First-principles data

Compound  Symmetry  Theory  Remark  Formation energy [eV/atom]
SrCu$_2$Zn  R-3m, no. 166  SevenNet-l3i5 (machine-learned potential)  -  -0.16
Na$_3$TaS$_2$Se$_2$  Fmm2, no. 42  PBEsol  -  -1.03
TaAuPtPd  I-4m2, no. 119  HSE06  -  -0.47
Ni3O4  Cmmm  r2SCAN  not the ground state; doubtful  -0.85
tetragonal CGa2Mn2Y  No. 123  HSE06  -  -0.24
BaAuAlGe$_2$  I4mm, no. 107  HSE06  -  -0.48
CsO$_4$I  F-43m, no. 216  r2SCAN  doubtful: two programs disagree under PBEsol  -0.77
tetragonal BaGePdSi2  No. 107  rev-vdW-DF2  -  -0.48